Calculated properties

## F-43m GaAs(110) on P-1 Te3SeO8(001)
r2SCAN+rVV10 results
work of separation: 0.309 J/m²
shortest distance across: 1.93 Å
interface dipole: 0.385 eV

## P6/mmm YB2(11-20) on P-6m2 WN(10-10), fit 4
r2SCAN+rVV10 results
work of separation: 1.95 J/m²
shortest distance across: 1.62 Å
contact potential: -2.03 eV

## P4/mmm NbRu(101) on I41/amd HfSiO4(110)
r2SCAN+rVV10 results
remark: this method failed a lab check: work of separation
work of separation: 1.67 J/m²

## Ar(111)/GaPO4(0001) stack
r2SCAN+rVV10 results
work of separation: 0.160 J/m²
shortest distance across: 2.82 Å
interface dipole: -0.360 eV

## F-43m ZnTe(110) on I-42d CuInTe2(110)
r2SCAN+rVV10 results
work of separation: 0.882 J/m²
shortest distance across: 2.56 Å
interface dipole: 0.00174 eV

## F-43m LiZnN(110) on Fd-3m Si(110), fit 2
r2SCAN+rVV10 results
work of separation: 2.17 J/m²
shortest distance across: 1.76 Å
interface dipole: -2.22 eV

## Fe3Si(100)/W2B(001) stack
r2SCAN+rVV10 results
work of separation: 5.79 J/m²
shortest distance across: 2.42 Å
contact potential: -0.828 eV

## P4/mmm K2PtCl4(100) on P63mc CdS(10-10)
r2SCAN+rVV10 results
work of separation: 0.251 J/m²
shortest distance across: 3.14 Å
interface dipole: -1.60 eV

## Na(110)/CrO2(110) stack, lattice match 3
r2SCAN+rVV10 results
work of separation: 2.64 J/m²
shortest distance across: 2.16 Å
contact potential: -3.17 eV

## BiNbO4(010)/Al6Ge5(10-11) stack
r2SCAN+rVV10 results
work of separation: 2.11 J/m²
shortest distance across: 1.76 Å
interface dipole: -1.60 eV

## P21/c MoO2(010) on Fm-3m VN(100)
r2SCAN+rVV10 results
work of separation: 1.13 J/m²
shortest distance across: 1.86 Å
contact potential: 2.35 eV

## Zn(0001) on ZrN(001) (rock salt structure)
r2SCAN+rVV10 results
work of separation: 1.60 J/m²
work of adhesion (at most twice the metal's surface energy): 1.15 J/m²
contact angle: 0 degrees
spacing: 2.59 Å